First-principles data

* amorphous SiO2 with 4.1 OH per nm², band of the O-H stretch of hydrogen-bonded OH bonded to Si (one mode per cell) at the reacting site before the step O-H* + (O)2HfCl2* → (O)3HfCl* + HCl (earlier: HfCl4 binds at O-H and loses Cl as HCl, then the grafted group loses Cl as HCl to another O-H), 1.5 nm² cell: r²SCAN+rVV10 (remark: such values missed their lab check in r2SCAN+rVV10; one small patch, and a learned potential made the glass; rough for a hydrogen-bonded group) anharmonic wavenumber estimated from a Morse potential 3385 cm^-1
* β-Si3N4(0001) with 6.0 NH2/nm² and 6.0 NH/nm², band of the N-H stretch of weakly hydrogen-bonded NH2 bonded to Hf and Si (the higher in wavenumber of 2 such; one mode per cell) at the reacting site after the step N-HfCl3* + NH3 → N-HfCl2(NH2)* + HCl (earlier: HfCl4 binds at N-H and loses Cl as HCl), 1.5 nm² per periodic cell: r²SCAN+rVV10 (remark: such values missed their lab check in r2SCAN+rVV10; the product may have lower forms; rough for a hydrogen-bonded group) anharmonic wavenumber estimated from a Morse potential 3357 cm^-1